DFT results

When Hf3C2 (space group R-3m) is calculated with r²SCAN, the volume is 14.9 Å³ per atom.
We ran r²SCAN on CdHg4SeTe4 (space group Imm2) and found that its volume is 34.2 Å³ per atom.
We ran r²SCAN on AuSnSb (space group F-43m) and found that its volume is 26.1 Å³ per atom.
We ran GGA-PBEsol on Y2IrNi (space group Amm2) and found that its volume is 20.2 Å³ per atom.
When AgTeI (space group C2/m) is calculated with GGA-PBEsol, the volume is 30.7 Å³ per atom.
When MoW4Al (space group C2/m) is calculated with r²SCAN, the volume is 15.7 Å³ per atom.
We ran TM on MgScGa (space group F-43m) and found that its volume is 21.8 Å³ per atom.
We ran HSE06 on ordered SrS0.2Se0.8 (space group I4/mmm) and found that its volume is 30.2 Å³ per atom.
We ran r2SCAN+D3(BJ) on Ta2MoWSe8 (space group Pm) and found that its volume is 21.2 Å³ per atom.
When BaCaMg4Bi4 (space group Cmmm) is calculated with HSE06, the volume is 31.0 Å³ per atom.
We ran r²SCAN on MgCd2Hg2S5 (space group I-4m2) and found that its volume is 25.1 Å³ per atom.
When Ag2CuAl4 (space group Imm2) is calculated with PET-OMat-S (machine-learned potential), the volume is 15.9 Å³ per atom.
When Na2PbGeCl6 (space group R3) is calculated with vdW-DF3-opt2, the volume is 26.7 Å³ per atom.
We ran r2SCAN+rVV10 on Ti2CrRh (space group P4/mmm) and found that its volume is 14.0 Å³ per atom.
When IrCoPbO6 (space group P-31m) is calculated with GGA-PBEsol, the volume is 11.8 Å³ per atom.
When Mg4TeS3O16 (space group P-43m) is calculated with SevenNet-l3i5 (machine-learned potential), the volume is 21.8 Å³ per atom.